Computed values

SevenNet-l3i5 (machine-learned potential) run on In2Ti2O7 (indium titanium oxide) [C2/m, #12], +2% (001) biaxial strain finished: cell volume per atom = 14 Å3/atom
PET-OMat-S+D3(BJ) (machine-learned potential) run on C6H8Al2O4 [P-1, #2] finished: cell volume per atom = 9 Å3/atom
SevenNet-0+D3(BJ) (machine-learned potential) run on ordered Y2Hf0.5Ti1.5O7 [R-3m, #166] finished: cell volume per atom = 12 Å3/atom
r2SCAN+rVV10 run on Sc-Pt-Ag-Ga compound Sc4PtAg2Ga [R-3m, #166] finished: cell volume per atom = 19 Å3/atom
PET-MAD-S 1.6 (machine-learned potential) run on ordered Hg0.25Zn0.75S0.75Te0.25 [R3m, #160], -0.8% (0001) biaxial strain finished: cell volume per atom = 23 Å3/atom
PBEsol run on Fe-Co-Pd compound Fe2Co7Pd3 [Cm, #8] finished: cell volume per atom = 12 Å3/atom
HSE06 run on Ba2 Br2 Fe2 O1 Se2 [I4/mmm, #139] finished: cell volume per atom = 24 Å3/atom
PBEsol+D3 run on Cs3 F1 H2 [Cmcm, #63] finished: cell volume per atom = 28 Å3/atom
PET-MAD-S 1.6 (machine-learned potential) run on Sc3CoGa3Ge2 (scandium cobalt gallium germanide) [P-62m, #189], uniaxial strain ∥ [1-100]: +0.75% finished: cell volume per atom = 17 Å3/atom
MACE-MPA-0 (machine-learned potential) run on Co-Ni compound CoNi [P4/nmm, #129] finished: cell volume per atom = 11 Å3/atom
HSE06 run on Sr-Ca-Pt-Li compound SrCa5Pt3Li3 [Cm, #8], under 1 GPa finished: cell volume per atom = 28 Å3/atom
rev-vdW-DF2 run on ordered HfSi0.5Ge0.5 [Pmmm, #47] finished: cell volume per atom = 18 Å3/atom
r2SCAN run on KGaOS [Pmm2] finished: cell volume per atom = 20 Å3/atom
PBEsol run on Au2Ag6Bi [Immm], at 3 GPa finished: cell volume per atom = 18 Å3/atom
r2SCAN run on Ta3HgN [Cmcm] finished: cell volume per atom = 16 Å3/atom
PBEsol run on Al-V-Mo compound Al2V3Mo2 [R-3m, #166] finished: cell volume per atom = 14 Å3/atom